We ran HSE06-D3(BJ)//r²SCAN+rVV10 on the reaction B-O-H* + GaMe3 → B-O-GaMe2* + CH4 (next cycle's ligand exchange; following O-H* + BCl3 → O-BCl2* + HCl and then O-BCl2* + H2O → O-BCl(OH)* + HCl and then O-BCl(OH)* + H2O → O-B(OH)2* + HCl; the grafted B is bonded to one O of the surface) on α-cristobalite SiO2(101) with a single-silanol density of 4.9 nm⁻² (1.63 nm² cell) and found that its lowest unoccupied energy level of the product slab with respect to vacuum, without any gaseous by-product is -1.12 eV.
We ran r²SCAN+rVV10 on the reaction NH3(g) + C2H5* → NH2* + C2H6(g) (exchange with a surface group; the molecule's H atom bonds to the surface group's C atom, and the rest of the molecule stays on the surface) at a surface Al atom on otherwise clean AlN(10-10) (a neighbouring N bears H, 1.23 nm² cell) (remark: its k-points omit Γ, so the gap may be too wide) and found that its lowest unoccupied energy level of the product slab with respect to vacuum, without any gaseous by-product is -2.04 eV.
We ran HSE06-D3(BJ)//r²SCAN+rVV10 on the etch step (*Si)(*SiH)2Si• + C2F6(g) → (*Si)(*SiH)2SiF + CF3(CF2)(g) (the dangling bond taking F from C2F6) on H-Si(110) surface with each top Si atom singly terminated (1.25 nm² cell) (remark: its k-points omit Γ, so the gap may be too wide) and found that its vacuum-aligned lowest unoccupied level of the product slab, free of gaseous products is -3.18 eV.
When the etch step (*Ge)(*GeH)2Ge• + CHF3(g) → (*Ge)(*GeH)2GeF + CHF2(g) (the dangling bond taking F from CHF3) on H-Ge(110) surface with each top Ge atom singly terminated (1.36 nm² cell) is calculated with r²SCAN+rVV10 (remark: its k-points omit Γ, so the gap may be too wide), the vacuum-aligned lowest unoccupied level of the product slab, free of gaseous products is -3.05 eV.